At the HISS level, near-interface O interstitial in the m-ZrO<sub>2</sub>(001)/a-SiO<sub>2</sub> stack (2.4 Å into the monoclinic ZrO2 from interface 1, bonded to 1 O at charge +2, bonded to 1 Si + 1 Zr at charge -2) (remark: one site in one model; includes a wider rearrangement of the stack; the defect moves or rebonds away from this site; not converged with the cell's size; its depth differs with its charge; the same calculation in HSE06 missed its lab check) shows a +2/0 transition energy with respect to the valence-band top of monoclinic ZrO<sub>2</sub> of 2.71 eV.
At the HSE06 on r²SCAN geometries level, the recoil ejection of Hf from the surface of adsorbate-free monoclinic HfO<sub>2</sub>(-111) (Hf atom held by 6 Hf-O bonds to the surface, 0.91 Å below the outermost atom, recoil direction 50° from the outward normal with random open azimuth, 1.31 nm² cell, 0 K) (remark: not checked against measurements) shows an E<sub>removal</sub> (neutral Hf to infinite separation, unrelaxed) of 24.69 eV.
According to RPBE//r²SCAN+rVV10, the reaction O-H* + Zr(NMe2)4 → O-Zr(NMe2)3* + HNMe2 (first ligand exchange) on OH-covered a-SiO<sub>2</sub> with 4.1 OH sites per nm² (in-plane supercell area of 1.45 nm²) (remark: r2SCAN+rVV10 missed its lab check on barriers; a higher saddle may lie on the way; a lower path may exist; one patch of a glass that a learned potential made; other bonds change too; the saddle covers only a later part of the step; the saddle covers only part of the step) has a backward activation energy from the adsorbed product complex of 0.16 eV.
According to r²SCAN+rVV10, CF2 adsorbed on AlN(10-10), with one OH on each top Al and one H on each top N (coverage 1.08 per nm², reacted: CHOF2 (with OH from the surface, on Al)) (remark: not checked against measurements; the surface is metastable, as it has a lower form; other products may be lower) has a reactive chemisorption energy, gas-phase reference (negative = exothermic) of -1.52 eV.
According to r²SCAN with HSE06 band edges, Ir on Zn's site in MgZn3Se4 (P-43m) (an ordered alloy) has a highest stable charge state of 2 e and a minimum stable charge q<sub>min</sub> of -1 e.
According to r2SCAN meta-GGA, the 12 Zn atoms in amorphous mixed oxide of indium, gallium and zinc in the atomic proportions 2:3:1 (no defects, quench #6) (remark: not checked against measurements; a learned potential made the glass) has a width (standard deviation) of the distribution of initial-state 1s shifts over zinc atoms of 0.27 eV, a lowest Zn 1s binding energy relative to the mean over Zn atoms (initial state) of -0.54 eV and a largest positive deviation of the initial-state Zn 1s core-electron binding energy (CEBE) from its mean over the atoms of 0.43 eV.
At the r²SCAN on HSE06 geometries level, a Ca substitutional on Ga next to a Ga self-interstitial (Ca<sub>Ga</sub>–Ga<sub>i</sub>) in monoclinic gallium sesquioxide (charge +1, spin 1/2, on the Ga site with 6 O at a mean 2.00 Å, about C1 symmetry, nucleus: Ca with 6 O at 2.16 to 2.30 Å, part of the defect, 5.9 Å from the atom with the most spin) (remark: this charge is never the stable one) shows a ⁴³Ca quadrupolar coupling constant C<sub>Q</sub> of -3.11 MHz and an integrated spin magnetization in the atom's Voronoi volume of 0.000 electrons.
At the HSE06 hybrid DFT level, a vacant Se site (VSe) in 2H-tungsten(IV) selenide (overall spin moment 0 μB when the defect charge is 0, 1 μB when it is -1) (remark: such values missed their lab check) shows an emission FWHM at 0 K for electron capture in charge state 0 of 0.10 eV and a PL FWHM (0 K, hole capture, initial charge -1) of 0.09 eV.
At the rev-vdW-DF2 with HSE06 band edges level, Bi on Hf's site in 1T-HfS2 (P-3m1) (with the pure elements as reservoirs) (remark: not checked against measurements) shows a formation energy with the Fermi level at midgap of 4.32 eV and a favoured charge state with the Fermi energy at the middle of the band gap of -1 e.
At the BEEF-vdW on rev-vdW-DF2 geometries level, an ordered monolayer of the phosphonic acid C10H6F17O3P (R-PO(OH)2 → RPO3* + H2, R = 1H,1H,2H,2H-perfluorodecyl) on clean Rh(111) (areal density 2.68 nm⁻², 1-molecule supercell) (remark: not checked against measurements) shows a ΔE<sub>rxn</sub> per molecule (vs uncoated surface + gas, negative if favourable) of -1.25 eV and a substrate work function before coating of 5.36 eV.
At the DLPNO-CCSD(T)/CBS//B3LYP-D4 plus ωB97M-V/SMD solvation level, the aqueous cleavage of the Si-Si bond of SiH3-SiH3 (a cluster model of silicon) by OH⁻ (1 further explicit water, etchant at 1 mol/L, associative path) (remark: this method missed its lab check; with so few waters the barrier may be far off) shows a largest free energy barrier at 25 °C measured from the reactants or any preceding minimum of 39.9 kJ mol⁻¹ and a log10(k<sub>Eyring</sub>/s⁻¹) per bond at 25 °C with 1 mol/L etchant of 5.8.
According to HSE06 on r²SCAN geometries, a Ga atom (bonded to 4 O; 3.51 Å from the defect) at an O vacancy (charge +2; the missing O was bonded to 1 Ga and 3 Zn; nearest metals Zn at 2.0 Å, Zn at 2.5 Å, Zn at 2.8 Å, Zn at 2.8 Å and Ga at 3.0 Å) in amorphous In-Ga-Zn oxide (In:Ga:Zn = 1:3:6) (remark: such values missed their lab check; a learned potential made the glass; includes a lasting rearrangement of the glass; the sign means little, as η is near 1) has a ⁷¹Ga quadrupolar coupling constant C_Q of -18.6 MHz.
At the PBEsol (partly with r²SCAN force constants) + T-matrix level, Mo at an interstitial site (Mo<sub>i</sub>) in 4H-carborundum (neutral defect in the 4H polytype) (remark: not checked against measurements; from a small supercell, whose images affect the defect strongly; the force constants are rough) shows a lowest phonon scattering resonance frequency (sharp or broad) from phase-shift analysis of 6.3 THz.
According to G0W0@ωB97X-D3(BJ)//ωB97X-D3(BJ), gaseous AlMe(OH) (name: hydroxo(methyl)aluminium) (remark: not checked against measurements) has a binding energy of occupied level 7, counted from the highest, with levels of like energy grouped of 14.1 eV, a binding energy of occupied level 8, counted from the highest, with levels of like energy grouped of 17.1 eV, a binding energy of occupied level 9, counted from the highest, with levels of like energy grouped of 22.1 eV and a binding energy of occupied level 10, counted from the highest, with levels of like energy grouped of 30.3 eV.
At the DD-RSH-CAM level, a Sn substitutional on Al (SnAl) in ordered Ga<sub>0.75</sub>Al<sub>0.25</sub>P (No. 215) (chemically ordered alloy) (remark: a further charge may be stable; this method missed its lab check) shows a highest stable charge state of 1 e and a minimum stable charge q<sub>min</sub> of 0.00 e.
At the HSE06 hybrid DFT level, K at an interstitial site (K<sub>i</sub>) in tetragonal lead(II) titanate (remark: a lower state may be missing; this method missed its lab check) shows a highest stable charge state of 1 e and a minimum stable charge q<sub>min</sub> of 0.00 e.
According to HSE06-D3(BJ)//r²SCAN+rVV10, the reaction O-Mg(C5H5)* + O3 → O-Mg(C5H5O3)* (oxidant's insertion; following O-H* + MgCp2 → O-Mg(C5H5)* + CpH; the grafted Mg is bonded to one O and two OH of the surface) on hydroxylated MgO(111) with 13.1 bridging OH per nm² (A = 0.91 nm² per surface cell) (remark: not checked against measurements; an electron probably moves on adsorption; its electronic state is in doubt; the surface has already gained unpaired spins) has an adsorption energy before reaction (negative if bound) of -0.24 eV.
According to r2SCAN meta-GGA, a Mg substitutional on B next to a Mg substitutional on B (MgB–MgB) in hexagonal boron nitride (defect charge -2, lattice constants taken from experiment) (remark: such values missed their lab check, which had only other elements) has a B 1s binding energy shift relative to defect-free bulk in the initial-state approximation (single atom 3.5 Å from the defect centre) of -2.07 eV and a B 1s binding energy shift relative to defect-free bulk in the initial-state approximation (single atom 3.9 Å from the defect centre) of -2.27 eV.
According to ωB97X-D3(BJ), the TaCl<sub>4</sub>I + HI → TaCl<sub>3</sub>I<sub>2</sub> + HCl protolysis transition state in the gas phase (singlet reaction channel) has a bond-breaking Ta···Cl distance of 2.53 Å, a Mayer bond order (MBO) of the Ta–Cl bond being broken of 0.66, a bond-breaking H···I distance of 1.82 Å, a Mayer bond order (MBO) of the H–I bond being broken of 0.56, a Ta-I distance (forming bond) of 2.92 Å and a Mayer bond order of the incipient Ta···I bond of 0.59.
At the transition-state theory on HSE06-D3(BJ)//r²SCAN+rVV10 with a ωB97M-V cluster correction level, the etch step (*Ge)GeH2F + H(g) → *Ge• + GeH3F(g) (H• breaking the last Ge-Ge back bond) on Ge(111) capped by a monolayer of H, one on each topmost Ge (surface area of 1.25 nm² per cell) (remark: r2SCAN+rVV10 missed its lab check on barriers; semilocal DFT tends to lower or remove radicals' barriers) shows a log10 of the pseudo-first-order rate constant in s⁻¹ per free site, from the gas at 1 Torr and 25 °C of -0.4, a log10 of the pseudo-first-order rate constant in s⁻¹ per free site, from the gas at 1 Torr and 250 °C of 2.0 and a log10 of the pseudo-first-order rate constant in s⁻¹ per free site, from the gas at 1 Torr and 600 °C of 3.3.
At the r2SCAN meta-GGA level, a Co substitutional on In (CoIn) in ordered In<sub>0.25</sub>Al<sub>0.75</sub>P (No. 215) (chemically ordered alloy) shows a Co–P nearest-neighbour bond length for charge +1 of 2.22 Å, a distance of the Co atom from the lattice site, charge +1 of 0.05 Å, a Co–P nearest-neighbour bond length for charge -1 of 2.31 Å and a distance of the Co atom from the lattice site, charge -1 of 0.00 Å.
At the DFT-LDA level, a bilayer of H-WSTe (S-W-Te from the bottom) on H-WSTe (Te-W-S from the bottom) midway between AbA BaB and AbA CbC stacking (sites lettered from the bottom, anions in capitals) (remark: not checked against measurements) shows a total energy minus that of the AbA BaB stacking sequence of 16.22 meV per unit cell and a d<sub>int</sub> (distance between the layers' facing atomic planes) of 2.999 Å.
According to r²SCAN on r²SCAN+rVV10 geometries, reacted Mo(CO)6 (split into C5MoO5 (on Pd) and CO (on Pd)) on clean Pd(111) (coverage 0.95 × 10¹⁴ cm⁻²) (remark: other products may be lower) has a Φ_(surface+adsorbate) of 5.83 eV.
At the RPBE//rev-vdW-DF2 level, CH<sub>3</sub>CH<sub>2</sub>OH* dissociation to CH<sub>3</sub>CHOH* and H* on the Ir(111) surface with 1.9 preadsorbed EtCp ligands per nm² (in-plane cell area 1.61 nm²) (remark: not checked against measurements) shows a reaction energy E<sub>rxn</sub>, non-interacting separate adsorbates of -0.10 eV.